Simulation summary

Al2CTe (space group I-42d, tetragonal), (103) surface plane
functional: r²SCAN+rVV10
surface energy σ: 1.3 J m⁻²

NdFe2Ge2 (space group I4/mmm, tetragonal), (105) surface plane
functional: r2SCAN
surface energy σ: 1.4 J m⁻²

SrCaGe (space group Pnma, orthorhombic), (102) surface plane
functional: r2SCAN
surface energy σ: 0.8 J m⁻²

Na2AuBi (space group Cmcm, orthorhombic), (100) surface plane
functional: r2SCAN
surface energy σ: 0.3 J m⁻²

Hf5Te4 (space group I4/m, tetragonal), (120) surface plane
functional: r2SCAN
surface energy σ: 0.7 J m⁻²

NaTl2ScF6 (space group Fm-3m, cubic), (110) surface plane
functional: r2SCAN
surface energy σ: 0.4 J m⁻²

Na6Ca3U2O12 (space group C2, monoclinic), (010) surface plane
functional: r2SCAN
remark: may be polar
surface energy σ: 0.9 J m⁻²

Y12Ni6Pb (space group Im-3, cubic), (301) surface plane
functional: r2SCAN
surface energy σ: 1.3 J m⁻²

Zr4MnCu (space group P4/mcc, tetragonal), (210) surface plane
functional: r2SCAN
surface energy σ: 2.0 J m⁻²

Ti5Sn3 (space group P63/mcm, hexagonal), (10-11) surface plane
functional: r2SCAN
remark: perhaps lowered by a distortion
surface energy σ: 1.7 J m⁻²

Au (space group Fm-3m), (211) surface
functional: r2SCAN
surface energy σ: 1.0 J m⁻²
experiment: Au (Fm-3m): mean surface energy 1.4 J/m² (solid-vapor)

La12Ni6Pb (space group Im-3, cubic), (110) surface plane, different surface termination, without spin polarization
functional: r2SCAN
remark: perhaps lowered by a distortion
surface energy σ: 0.8 J m⁻²